DFT results

Within r2SCAN, Sr3AlWN5 in P1, no. 1 is found to have an energy of formation of -1.15 eV per atom.